First-principles data

crystal; symmetry; system; method; result
ReSeO6; No. 191; at 3 GPa; DFT (LDA); ΔV/V_0 -2.281 %
BaAl2SnO6; No. 155; at 4.5 GPa; rigid-ion Morse (force field); V/N 11 Å³/atom